Simulation summary

Formula	Symmetry	System	Method	Electronic DOS in a window of about ±0.4 eV centered on the Fermi energy [states/eV per atom]
In5Al2N3As4	R3m	Zn substituting for In (site 5 of 5), 1 in 15	DFT (PBEsol)	0.097
orthorhombic Ta3W2N5	Amm2, #38	neutral missing nitrogen atom (VN) (site 1 of 5), 50-atom cell	HSE06 hybrid DFT	0.227